DFT results

At the r2SCAN meta-GGA level, ordered Ga0.5Al0.5N [P4/mmm] (+3% uniaxial strain along [100], other dimensions held) shows a theoretical band gap of 1.5 eV.